DFT results

At the DD-PBE0 level, V_O defect in amorphous In-Ga-Zn oxide, In/Ga/Zn = 5/1/3 (168-atom supercell, sample 1, EF at the CBM, referenced to ½O2) (remark: a learned potential made the glass; not checked against measurements; corrected for the glass's own relaxation) shows a ΔEf of the most stable configuration among the sites, q = +2 of 2.09 eV and a ΔEf of the most stable configuration among the sites, q = 0 of 2.30 eV.
At the HSE06 (relaxed in HSE06) level, interstitial hydrogen in amorphous indium gallium zinc oxide (In:Ga:Zn = 1:4:1) (174-atom supercell, sample 3, EF at the CBM, referenced to ½H2) (remark: a learned potential made the glass; not checked against measurements; includes a lasting rearrangement of the glass) shows a formation energy of a hydroxyl with two nearby trapped electrons at the most stable site in charge state -1 of -0.07 eV.
According to HSE06 (relaxed in HSE06), H interstitial in amorphous In-Ga-O (In:Ga = 1:2) (180-atom supercell, sample 7, EF at the CBM, referenced to ½H2) (remark: a learned potential made the glass; not checked against measurements) has a ΔEf of the most stable configuration among the sites, q = +1 of -0.81 eV, a defect formation energy at the lowest-energy site (q = -1, only the hydride counted for q = -1) of 0.52 eV and a formation energy of a hydroxyl with two nearby trapped electrons at the most stable site in charge state -1 of 0.14 eV.
According to DD-PBE0, O vacancy in low-density a-InGaZnO4 (density 4.75 g/cm³) (168-atom supercell, sample 3, EF at the CBM, referenced to ½O2) (remark: a learned potential made the glass; not checked against measurements) has a ΔEf of the most stable configuration among the sites, q = +2 of 4.01 eV and a ΔEf of the most stable configuration among the sites, q = 0 of 2.48 eV.
According to DD-PBE0, V_O defect in amorphous In-Ga-Zn oxide, In/Ga/Zn = 3/2/1 (174-atom supercell, sample 1, EF at the CBM, referenced to ½O2) (remark: a learned potential made the glass; not checked against measurements) has a ΔEf of the most stable configuration among the sites, q = +2 of 2.78 eV and a ΔEf of the most stable configuration among the sites, q = 0 of 2.37 eV.
At the DFT-HSE06 level, H interstitial in amorphous In-Zn-O (In:Zn = 5:1) (174-atom supercell, sample 2, EF at the CBM, referenced to ½H2) (remark: a learned potential made the glass; not checked against measurements) shows a ΔEf of the most stable configuration among the sites, q = +1 of -1.62 eV, a defect formation energy at the lowest-energy site (q = -1, only the hydride counted for q = -1) of 1.25 eV and a formation energy of a hydroxyl with two nearby trapped electrons at the most stable site in charge state -1 of 0.49 eV.
According to DD-PBE0, H interstitial in amorphous Ga-Zn-O (Ga:Zn = 2:1) (168-atom supercell, sample 7, EF at the CBM, referenced to ½H2) (remark: a learned potential made the glass; not checked against measurements; includes a lasting rearrangement of the glass) has a formation energy of a hydroxyl with two nearby trapped electrons at the most stable site in charge state -1 of -0.51 eV.
According to HISS, H interstitial in amorphous In-Zn-O (In:Zn = 1:2) (156-atom supercell, sample 3, EF at the CBM, referenced to ½H2) (remark: a learned potential made the glass; not checked against measurements; includes a lasting rearrangement of the glass) has a formation energy of a hydroxyl with two nearby trapped electrons at the most stable site in charge state -1 of -0.62 eV.
At the DFT-HSE06 level, interstitial H in amorphous In-Zn oxide (In:Zn = 1:5) (150-atom sample no. 3, Fermi level at the conduction band minimum, against ½H2) (remark: a learned potential made the glass; not checked against measurements; includes a lasting rearrangement of the glass) shows a formation energy of a hydroxyl with two nearby trapped electrons at the most stable site in charge state -1 of -0.17 eV.
At the DD-PBE0 level, V_O defect in amorphous In-Ga-Zn oxide, In/Ga/Zn = 5/1/6 (162-atom supercell, sample 4, EF at the CBM, referenced to ½O2) (remark: a learned potential made the glass; not checked against measurements; corrected for the glass's own relaxation) shows a ΔEf of the most stable configuration among the sites, q = +2 of 2.82 eV and a ΔEf of the most stable configuration among the sites, q = 0 of 2.79 eV.
At the HISS level, interstitial hydrogen in amorphous indium gallium zinc oxide (In:Ga:Zn = 2:2:1) (168-atom supercell, sample 7, EF at the CBM, referenced to ½H2) (remark: a learned potential made the glass; not checked against measurements) shows a ΔEf of the most stable configuration among the sites, q = +1 of -0.65 eV and a defect formation energy at the lowest-energy site (q = -1, only the hydride counted for q = -1) of 0.46 eV.
According to DD-PBE0, interstitial hydrogen in amorphous indium gallium zinc oxide (In:Ga:Zn = 2:1:3) (162-atom supercell, sample 4, EF at the CBM, referenced to ½H2) (remark: a learned potential made the glass; not checked against measurements) has a ΔEf of the most stable configuration among the sites, q = +1 of -1.03 eV, a defect formation energy at the lowest-energy site (q = -1, only the hydride counted for q = -1) of 0.47 eV and a formation energy of a hydroxyl with two nearby trapped electrons at the most stable site in charge state -1 of -0.20 eV.
According to DD-PBE0, interstitial hydrogen in amorphous indium gallium zinc oxide (In:Ga:Zn = 1:2:1) (171-atom supercell, sample 7, EF at the CBM, referenced to ½H2) (remark: a learned potential made the glass; not checked against measurements) has a ΔEf of the most stable configuration among the sites, q = +1 of -0.27 eV and a defect formation energy at the lowest-energy site (q = -1, only the hydride counted for q = -1) of -0.11 eV.
According to DD-PBE0, V_O defect in amorphous In-Ga oxide, In/Ga = 1/5 (180-atom supercell, sample 2, EF at the CBM, referenced to ½O2) (remark: a learned potential made the glass; not checked against measurements) has a ΔEf of the most stable configuration among the sites, q = +2 of 4.08 eV and a ΔEf of the most stable configuration among the sites, q = 0 of 2.90 eV.
At the DFT-r2SCAN level, an O vacancy in amorphous In-Ga oxide (In:Ga = 3:1) (180-atom sample no. 6, Fermi level at the conduction band minimum, against ½O2) (remark: a learned potential made the glass; not checked against measurements) shows a ΔEf of the most stable configuration among the sites, q = +2 of 1.52 eV and a ΔEf of the most stable configuration among the sites, q = 0 of 2.41 eV.
At the HSE06 (relaxed in HSE06) level, an O vacancy in amorphous In-Zn oxide (In:Zn = 1:3) (mean over samples, Fermi level at the conduction band minimum, against ½O2) (remark: a learned potential made the glass; not checked against measurements) shows a ΔEf of the most stable configuration among the sites, q = +2 of 1.74 eV and a ΔEf of the most stable configuration among the sites, q = 0 of 2.40 eV.
According to DFT-HSE06, interstitial H in amorphous In-Ga-Zn oxide (In:Ga:Zn = 4:2:3) (168-atom sample no. 2, Fermi level at the conduction band minimum, against ½H2) (remark: a learned potential made the glass; not checked against measurements) has a ΔEf of the most stable configuration among the sites, q = +1 of -1.40 eV, a defect formation energy at the lowest-energy site (q = -1, only the hydride counted for q = -1) of 0.50 eV and a formation energy of a hydroxyl with two nearby trapped electrons at the most stable site in charge state -1 of 0.32 eV.
According to DD-PBE0, H interstitial in amorphous In-Zn-O (In:Zn = 2:1) (168-atom supercell, sample 7, EF at the CBM, referenced to ½H2) (remark: a learned potential made the glass; not checked against measurements) has a ΔEf of the most stable configuration among the sites, q = +1 of -1.10 eV and a defect formation energy at the lowest-energy site (q = -1, only the hydride counted for q = -1) of 0.62 eV.
At the DFT-HSE06 level, V_O defect in amorphous In-Ga oxide, In/Ga = 2/1 (180-atom supercell, sample 6, EF at the CBM, referenced to ½O2) (remark: a learned potential made the glass; not checked against measurements) shows a ΔEf of the most stable configuration among the sites, q = 0 of 2.33 eV.
According to DFT-r2SCAN, interstitial hydrogen in amorphous indium gallium zinc oxide (In:Ga:Zn = 1:1:2) (162-atom supercell, sample 5, EF at the CBM, referenced to ½H2) (remark: a learned potential made the glass; not checked against measurements) has a ΔEf of the most stable configuration among the sites, q = +1 of -1.21 eV and a defect formation energy at the lowest-energy site (q = -1, only the hydride counted for q = -1) of 0.98 eV.
According to DFT-HSE06, V_O defect in amorphous In-Ga-Zn oxide, In/Ga/Zn = 3/1/2 (168-atom supercell, sample 6, EF at the CBM, referenced to ½O2) (remark: a learned potential made the glass; not checked against measurements) has a ΔEf of the most stable configuration among the sites, q = +2 of 1.64 eV.
According to DFT-r2SCAN, V_O defect in amorphous In-Ga oxide, In/Ga = 1/1 (180-atom supercell, sample 5, EF at the CBM, referenced to ½O2) (remark: a learned potential made the glass; not checked against measurements) has a ΔEf of the most stable configuration among the sites, q = +2 of 1.72 eV and a ΔEf of the most stable configuration among the sites, q = 0 of 2.82 eV.
According to DFT-HSE06, V_O defect in amorphous In-Ga-Zn oxide, In/Ga/Zn = 1/1/4 (156-atom supercell, sample 3, EF at the CBM, referenced to ½O2) (remark: a learned potential made the glass; not checked against measurements) has a ΔEf of the most stable configuration among the sites, q = +2 of 2.40 eV and a ΔEf of the most stable configuration among the sites, q = 0 of 2.38 eV.
At the DFT-HSE06 level, interstitial hydrogen in amorphous indium gallium zinc oxide (In:Ga:Zn = 3:1:1) (168-atom supercell, sample 3, EF at the CBM, referenced to ½H2) (remark: a learned potential made the glass; not checked against measurements; includes a lasting rearrangement of the glass) shows a formation energy of a hydroxyl with two nearby trapped electrons at the most stable site in charge state -1 of 0.16 eV.